DFT results

Calculations on the aluminum antimonide(110) surface (17.6 Å thick film) with HSE06@PBE yield an electron affinity of 3.88 eV. When it is measured, the electron affinity is 3.65 eV (single crystal, (110) face, photoelectric threshold minus gap). Calculations on the rhombohedral ordered Sn0.25Si0.75(11-20) surface (R3m) (8.1-Å-thick slab passivated with hydrogen) with r2SCAN yield an electron affinity of 3.44 eV.